Calculated properties

crystal & space group & system & theory & remark & magnetization M [μB per atom] & expt. \\
\hline
rhombohedral Ba$_2$VTeO$_6$ & R$\bar{3}$m, No. 166 & - & PBE+U & - & 0.00 & - \\
h-yttrium orthoferrite & P6$_3$/mmc, No. 194 & +1.5% isotropic strain within the (0001) plane & DFT-PBEsol & not the ground state & 0.82 & - \\
monoclinic Cd$_2$Fe$_2$O$_5$ & Cc, No. 9 & - & DFT-r2SCAN & - & 0.00 & - \\
hexagonal CoPtSSe & P$\bar{6}$m2, No. 187 & - & DFT-PBE & not the ground state; doubtful & 0.26 & - \\
Li2FeP2S6 & P312 & +1.5% biaxial strain in the (0001) plane & DFT-PBE & - & 0.36 & - \\
monoclinic CdMnSeTe & Cm, No. 8 & under uniaxial strain of -0.75% in the [100] direction & DFT-PBEsol & - & 0.00 & - \\
cubic Li$_3$VTe$_4$ & Pm$\bar{3}$m, No. 221 & - & DFT-PBEsol & - & 0.52 & - \\
BiRuV2O6 & R3 & - & DFT-PBEsol & not the ground state & 0.01 & - \\
L12 Ni3Fe & Pm-3m & - & DFT-PBE & - & 1.21 & saturation moment per atom = 1.22 μB (single crystal, 300 K, atomically ordered, volume magnetization) \\
CsCl-type NiMn & - & - & DFT-PBE & - & 2.26 & - \\
AlNb2Mo3Co7 & R3m & - & DFT-r2SCAN & - & 0.90 & - \\
cubic RuNi$_2$Si & Fm$\bar{3}$m, No. 225 & lattice parameters set to RuNi$_2$Ge values & DFT-PBE & - & 0.00 & - \\